Calculated properties

[RPBE//rev-vdW-DF2] splitting of surface-bound SiH2I2 into adsorbed SiHI2 and one hydrogen adatom on the silicon-terminated (112) face of tetragonal WSi2 precovered with 5.6 iodine atoms per square nanometer, 1.24 nm² cell (remark: the surface itself rearranges; the layer has a lower arrangement that the search missed; the barrier may be too high, as the path starts above the reactants' lowest state; the layer rearranges into a higher form than its reference, and a lower one may exist; may include a further rebuilding of the surface; a lower path, on which other bonds change too, may exist; the reactant is unbound in this method, so this means little): activation barrier from the adsorbed reactant = 3.52 eV
[r2SCAN molecular dynamics] monolayer of MoS2, then modified (S replaced by 2 O: 11.5 per nm²), recoil ejection of MoO4 from the surface, kick along the outward normal to the group MoO4 as a whole with ligands that it shared with its neighbours, which has 2 Mo-O and 3 O-Mo bonds to the surface and whose Mo lies 1.85 Å below the highest atom, 1.40 nm² cell at 0 K, one trajectory after a recoil of 24.06 eV, the departing fragment being the kicked atoms with any ligands that hung on them, less any that have broken away: force pulling the departing fragment back (at 9.73 fs) = 6.56 eV/Å, force pulling the departing fragment back (at 20.14 fs) = 6.71 eV/Å, force pulling the departing fragment back (at 30.7 fs) = 4.85 eV/Å, force pulling the departing fragment back (at 42.78 fs) = 3.70 eV/Å, force pulling the departing fragment back (at 57.12 fs) = 3.84 eV/Å, force pulling the departing fragment back (at 69.76 fs) = 3.96 eV/Å
[r2SCAN+rVV10] a-Si2N2O bearing 1.7 NH2, 3.4 OH and 3.4 NH nm⁻², after adsorption of 3.4 HCl nm⁻², removal of one surface atom as NH3(g), 1.18 nm² cell (remark: not checked against measurements; a rebuilt layer, which a real surface needn't reach; an upper bound; one patch of a glass that a learned potential made; the starting surface has a lower form): removal energy (at the easiest site found, with any ligands taken from the surface) = 1.29 eV
[r2SCAN+rVV10] InN(0001) surface with spectator H adatoms away from the reaction site, reaction CH3* + H* → CH4(g) (recombinative desorption) at two neighbouring top atoms (In-CH3 and In-H), H on three top atoms in four, 1.30 nm² cell: C-H distance at the transition state (a bond that the reaction forms) = 1.55 Å, In-C distance at the transition state (a bond that the reaction breaks) = 2.35 Å, In-H distance at the transition state (a bond that the reaction breaks) = 2.03 Å, lower bound on the transition state's imaginary frequency = 1379 cm-1